{"compound": "IrAu", "space_group": "Pm-3m", "method": "GGA-PBEsol", "calculated density [g/cc]": 20.62, "average nearest-neighbor distance [Å]": 2.730, "cell parameter a [Å]": 3.153, "average distance from the Au site to its 8 nearest neighbors [Å]": 2.730}
{"compound": "In3Sn2", "space_group": "Fmmm", "method": "GGA-PBE", "electronic density of states near the Fermi level (within about 0.2 eV) [states/eV per atom]": 0.507}